Calculated properties

When wurtzite ZnO with Al on 4.17% of the cation sites and compensating vacancies on 2.08% of the cation sites (stress-free, one quasi-random Zn45Al2O48 cell, uniform polarization reversal through the layered hexagonal structure) is calculated with r2SCAN, the spontaneous polarisation along c, taken as half the switched charge is 84.9 μC/cm2.